Calculated properties

| compound | system | method | remark | result |
|---|---|---|---|---|
| B- and P-doped silica glass with B:P:Si = 3:2:14 (simulated as Si$_{28}$B$_6$P$_4$O$_{75}$) | one Cl2 molecule, static structure, most stable location in one simulation box, center-to-nearest-atom distance in undisturbed glass: 2.87 Å, shortest contact: Cl···O 2.40 Å | r2SCAN+rVV10 | the glass is a bond-switching model | highest harmonic frequency of the guest (host atoms fixed) 490 cm^-1; ω$_{harm}$ of the guest (2nd highest mode, fixed host) 170 cm^-1; harmonic vibrational frequency of the guest's 3rd highest mode with the glass atoms frozen 150 cm^-1; rigid-host harmonic frequency ω of guest mode 4 (in descending order of frequency) 130 cm^-1; rigid-host harmonic frequency ω of guest mode 5 (in descending order of frequency) 110 cm^-1; rigid-host harmonic frequency ω of guest mode 6 (in descending order of frequency) 100 cm^-1 |
| reaction AlF* + H* → Al* + HF* on Al/Co-terminated CoAl(110) | - | RPBE//rev-vdW-DF2 | this method puts whole depositions too far uphill | reaction energy at infinite separation of the adsorbed species 2.64 eV |